Computed values

NiAlP in P63/mmc, lattice parameters set to MgNiP values
functional: SCAN
DOS within ~0.2 eV of EF: 0.499 states/eV per atom
maximum atom-resolved spin moment: 0.000 μB

TiW2Nb2C5 in P3m1
functional: HSE06
DOS within ~0.2 eV of EF: 0.302 states/eV per atom

Au3Cu in Pm-3m, +1.2% shear strain between [110] and [001]
functional: HSE06
remark: doubtful: the k-mesh, or the interpolation on it, may be too coarse
DOS within ~0.2 eV of EF: 0.280 states/eV per atom
mean Fermi speed: 9.782 10⁵ m/s

CuNiTe in F-43m, under an applied pressure of 20 GPa
functional: LDA+SOC
DOS within ~0.2 eV of EF: 0.426 states/eV per atom
mean Fermi speed: 6.954 10⁵ m/s

NiCoZr2 in P21/m, under an applied pressure of 8 GPa
functional: r2SCAN-L
DOS within ~0.2 eV of EF: 0.798 states/eV per atom

Au2TiSc in P4/mmm
functional: PBEsol
DOS within ~0.2 eV of EF: 1.086 states/eV per atom
mean Fermi speed: 3.145 10⁵ m/s
spin polarisation near the Fermi level: 11.04 %
Hill-averaged shear modulus GH: 34.96 GPa
E_VRH: 96.42 GPa
elastic constant C11: 152.9 GPa

IrRuZrSi2 in I-4m2
functional: LDA
DOS within ~0.2 eV of EF: 0.426 states/eV per atom

MoZrGe4 in Cmmm
functional: HISS
DOS within ~0.2 eV of EF: 0.296 states/eV per atom

Cu4AuZr in F-43m
functional: HISS
DOS within ~0.2 eV of EF: 0.391 states/eV per atom

Al3Co2Mg in P4/mmm
functional: HSE06
DOS within ~0.2 eV of EF: 0.270 states/eV per atom

α-PtTi, ε_biax = +2% in the (001) plane
functional: r²SCAN
DOS within ~0.2 eV of EF: 0.935 states/eV per atom
mean Fermi speed: 3.397 10⁵ m/s
E_strain: 14.66 meV per atom
direction-averaged in-plane stress σip (positive for tension): 7.141 GPa

ordered Ti0.25Hf0.25Zr0.5 in P4/mmm, lattice parameters set to ScHfZr2 values
functional: PBEsol
DOS within ~0.2 eV of EF: 1.704 states/eV per atom
mean Fermi speed: 3.495 10⁵ m/s
direction-averaged ωp: 5.686 eV
in-plane Drude plasma frequency: 5.744 eV
free-carrier plasma energy in the c direction: 5.570 eV
⟨ρλ⟩ (orientational average): 6.314 10⁻¹⁶ Ω m²